crystal, symmetry, case, theory, remark, result
Ag2GeMgS4, I-4, -, DD-RSH-CAM, -, calculated minimum direct energy gap 2.882 eV
delafossite CoO2Pt, -, -1.5% (10-10) biaxial strain, r2SCAN meta-GGA, "doubtful: the average over energy may be far from the value at the Fermi level itself, and can even change the other way", DOS near E_F (about ±0.2 eV) 0.098 states/eV per atom
Mg4SSe3, Pm-3m, at 12 GPa, r2SCAN meta-GGA, -, frequency of the lowest Γ-point optical mode (negative values denote imaginary frequencies) 97.59 cm-1; isotropic average of the lattice thermal conductivity tensor at 300 K 23.86 W m⁻¹ K⁻¹; average lattice thermal conductivity of the isotopically pure crystal at 300 K 25.09 W m⁻¹ K⁻¹
Lu3MgO, Pmmm, -, r2SCAN meta-GGA, -, ΔH_f -1.18 eV atom⁻¹